{"compound": "AlGa₂Sb₃", "space_group": "No. 186", "system": "(101̄0) face, thickness t = 3.7 Å", "method": "HISS+SOC", "computed lowest direct band-gap energy E_dir [eV]": 2.134}
{"compound": "Sn₂TiS₂Se₄", "space_group": "No. 12", "method": "rVV10", "E_f [eV/atom]": -0.58}
{"compound": "Pd₃Sc₂Mg", "space_group": "No. 123", "system": "(101) face, thickness t = 9.3 Å", "method": "HSE06 hybrid DFT", "WF [eV]": 3.43}
{"compound": "MgScAu2", "space_group": "P63/mmc", "system": "(11-20) surface, 11.3 Å film", "method": "DFT (PBEsol)", "average DOS within approximately ±0.2 eV of the Fermi level [states/eV per atom]": 0.786}
{"compound": "Pt₃Hf₂Mg₂", "space_group": "No. 166", "system": "(101̄1) face, thickness t = 11.7 Å", "method": "DFT (PBEsol)", "WF [eV]": 3.36}
{"compound": "W3VS5Se3", "space_group": "P3m1", "system": "neutral S-on-Se antisite (site 3 of 3), 36-atom cell", "method": "r2SCAN+D3(BJ)", "average nearest-neighbor outward relaxation at the defect site [Å]": -0.033, "displacement d_max of the most displaced host atom [Å]": 0.036}
{"compound": "ordered WAl₀.₅In₀.₅O₄", "space_group": "No. 8", "method": "HSE06 hybrid DFT", "mean Al–neighbor distance (6 nearest neighbors) [Å]": 1.929, "mean In–neighbor distance (6 nearest neighbors) [Å]": 2.118}
{"compound": "SnHgNa₂Se₄", "space_group": "No. 82", "system": "(100) face, thickness t = 13.5 Å", "method": "HSE06 hybrid DFT", "surface energy [J m-2]": 0.20}
{"compound": "RbCsO₂Cl", "space_group": "No. 8", "system": "(010) face, thickness t = 4.9 Å", "method": "mBEEF", "WF [eV]": 4.38}
{"compound": "ZnV₂N", "space_group": "No. 166", "method": "PET-OMat-S (machine-learned potential)", "E_f [eV/atom]": -0.66}
{"compound": "Ga₃Co₇", "space_group": "No. 12", "system": "(110) face, thickness t = 7.6 Å", "method": "optB86b-vdW", "remark": "doubtful: it includes the strain energy of another functional's geometry", "surface energy [J m-2]": 2.40}
{"compound": "CoBaSi₂", "system": "(100)-oriented film, film thickness ~10 Å, plane indexed on the ordered lattice, Ca replacing the outermost Ba atoms", "method": "r2SCAN meta-GGA", "WF [eV]": 3.76}
{"compound": "AlB2-type VB2", "space_group": "P6/mmm", "system": "Lu substituting for V, 1 in 8", "method": "r2SCAN meta-GGA", "average DOS within approximately ±0.4 eV of the Fermi level [states/eV per atom]": 0.368}
{"compound": "Y₂Sb", "space_group": "No. 129", "method": "DFT (PBEsol)", "lowest optical-branch frequency at the BZ center (negative for an imaginary mode) [cm-1]": 76.99}
{"compound": "AgPdSc₂", "space_group": "No. 123", "system": "neutral point defect V_Ag, 32 atoms/cell", "method": "r2SCAN meta-GGA", "average nearest-neighbor outward relaxation at the defect site [Å]": -0.067, "displacement d_max of the most displaced host atom [Å]": 0.067}
{"compound": "ordered Cd₀.₂₅Zn₀.₇₅Se₀.₅Te₀.₅", "space_group": "No. 156", "system": "(112̄0) face, thickness t = 6.3 Å", "method": "r2SCAN+D3(BJ)-ATM", "computed VBM–CBM gap [eV]": 2.40}